At the r²SCAN+rVV10 level, the reaction 1/2 O2(g) → O(surface) on O-adsorbed Pd(111) (θ = 5.1 O/nm², initially adsorbate-free surface) (cell area 0.79 nm²) (remark: this method missed its lab check; a rebuilt layer, which a real surface needn't reach; its electronic state is in doubt; r2SCAN+rVV10's magnetism here may be an artefact) shows an integral reaction energy at this coverage, averaged from zero coverage of -1.32 eV and an average ΔE of reaction over the coverage range from 3.8 per nm² to the present coverage of -1.12 eV.